Calculated properties

Task: estimate the PBEsol ΔSCF on r2SCAN+rVV10 geometries result for a surface Al atom (bonded to 5 O, and to F of the adsorbate; 0.9 Å below the adsorbate-free surface's top heavy atom) beside reacted PF5 (split into F4HOP (with OH from the slab, with no bond to the surface) and F (on Al)) on (0001)-oriented α-Al2O3 with its surface hydroxylated to 15.3 bridging OH per nm² (coverage 0.73 per nm²) (remark: its lab check passed, but had no case like this; its calibration, in a metal, may not carry over; other products may be lower).
Answer: Al 2p3/2 XPS binding energy referred to the vacuum level of the surface before adsorption and calibrated to a single measured peak 77.42 eV

Q: What does PBEsol ΔSCF on r2SCAN+rVV10 geometries give for a surface Al atom (bonded to 8 Ni and 6 Al; 2.1 Å below the surface's top heavy atom; one of 8 alike) of bare, unpassivated (110) NiAl (remark: its lab check passed, but had no case like this; its calibration, in a metal, may not carry over)?
A: The Al 2p3/2 XPS peak position on a Fermi-referenced binding-energy scale calibrated with one measured line is 72.30 eV.

Q: What does RPBE ΔSCF on r2SCAN+rVV10 geometries give for an Al atom (bonded to 3 C, and to O of the surface) of intact adsorbed AlEt3 on Mo(110) with one threefold-site O atom per two top-layer Mo atoms (2×1 periodicity) (coverage 0.89 per nm²) (remark: its lab check passed, but had no case like this; its calibration, in a metal, may not carry over; at best metastable, as a reacted form is lower)?
A: The Al 2p3/2 XPS peak position on a Fermi-referenced binding-energy scale calibrated with one measured line is 72.57 eV.

Q: What does PBEsol ΔSCF on r2SCAN+rVV10 geometries give for a surface Al atom (bonded to 6 Ru and 4 Al, and to C of the adsorbate; level with the adsorbate-free surface's top heavy atom) beside reacted Pt(MeCp)Me3 (split into C8H12Pt (on Al and Ru), CH3 (on Al and Ru) and H (on Ru)) on bare, unpassivated (110) RuAl (coverage 1.00 per nm²) (remark: its lab check passed, but had no case like this; its calibration, in a metal, may not carry over; other products may be lower)?
A: The Al 2p3/2 XPS peak position on a Fermi-referenced binding-energy scale calibrated with one measured line is 72.25 eV.

Task: estimate the PBEsol ΔSCF on r2SCAN+rVV10 geometries result for a surface Al atom (bonded to 3 N, and to N of the adsorbate; 0.1 Å below the adsorbate-free surface's top heavy atom) beside intact adsorbed N2 on bare AlN(10-10) (coverage 1.08 per nm²) (remark: its lab check passed, but had no case like this; its calibration, in a metal, may not carry over).
Answer: Al 2p3/2 XPS binding energy referred to the vacuum level of the surface before adsorption and calibrated to a single measured peak 78.29 eV

Task: estimate the PBEsol ΔSCF on r2SCAN+rVV10 geometries result for an Al atom (bonded to O and 2 C, and to O of the surface) of intact adsorbed AlMe2(OiPr) on dehydrated a-SiO2 surface carrying free OH groups (1.4 per nm²) alongside strained, exposed Si atoms (coverage 0.69 per nm²) (remark: its lab check passed, but had no case like this; one small patch, and a learned potential made the glass; the surface is metastable, as it has a lower form; its calibration, in a metal, may not carry over; at best metastable, as a reacted form is lower).
Answer: Al 2p3/2 XPS binding energy referred to the vacuum level of the surface before adsorption and calibrated to a single measured peak 79.68 eV